First-principles data

compound & case & functional & remark & gallium-71 quadrupolar coupling C_Q [MHz] \\
\hline
a-InGaZnO4 cooled at a rate of 270 × 10¹² K/s & Ga atom (bonded to 4 O; 3.02 Å from the defect) at interstitial H (charge +1; as a hydroxyl; nearest metals Zn at 2.5 Å, In at 2.8 Å, In at 2.8 Å, Ga at 3.0 Å and In at 3.1 Å) & HSE06 on r²SCAN geometries & such values missed their lab check; a learned potential made the glass & -14.9 \\